Q: What does r²SCAN+rVV10 give for the CrV(1 1 1) surface [Fd-3m, #227] (16.6 Å film)?
A: The surface energy γ is 3.8 J/m2.

Q: What does vdW-DF-cx give for Ga4CuRh3Sr2 [P-4m2, #115]?
A: The N(E) within ~0.4 eV of E_F is 0.517 states/eV per atom.

Q: What does PBEsol+SOC give for neutral chlorine on the nitrogen site (Cl_N) in NiRbC2N2Cl [I4/mmm, #139] (28-atom cell) (remark: doubtful: the moment doesn't fit the electron count, so bands are partly filled on this k-mesh)?
A: The cell spin magnetic moment is 3.722 Bohr magnetons, the maximum local spin moment is 1.424 Bohr magnetons and the largest magnitude of the atomic orbital moment μ_L is 0.100 Bohr magnetons.

Task: estimate the r2SCAN result for the Cu3Ni2Pt(0 1 0) surface [Cm, #8] (7.8 Å film) (remark: doubtful).
Answer: surface energy γ 2.0 J/m2

Q: What does r2SCAN give for SrCsCl3 [P4/mbm, #127]?
A: The arithmetic mean of the Voigt and Reuss shear moduli is 10.38 GPa, the polycrystalline Young's modulus (Hill) is 27.02 GPa, the single-crystal elastic constant C11 is 30.56 GPa, the single-crystal elastic constant C12 is 17.92 GPa, the single-crystal elastic constant C13 is 13.95 GPa and the single-crystal elastic constant C33 is 56.09 GPa.

Task: estimate the r2SCAN result for Sn2In4Ag3Au3Pd3 [R3, #146].
Answer: N(E) within ~0.4 eV of E_F 0.309 states/eV per atom

Q: What does r2SCAN give for neutral lanthanum on the rhodium site (La_Rh) in RhLaPF [P4/nmm, #129] (32-atom cell, from the pure elements) (remark: doubtful: the cell, or its vacuum, may be too small for this result)?
A: The defect formation energy is 3.1 eV.

Q: What does HSE06 give for a neutral Te-on-S antisite in SrLaAgS2Te [Cmcm] (36-atom cell)?
A: The maximum change in position of a host atom is 0.227 angstrom.